Computed values

HSE06 run on InAl5PAs5 (space group Pmm2, #25), at 2 GPa finished: computed band gap = 1.93 eV
GGA-PBEsol run on CaRh2GaSi (space group I4mm, #107), at 15 GPa finished: frequency of the lowest Γ-point optical mode (negative values denote imaginary frequencies) = 167.3 cm^-1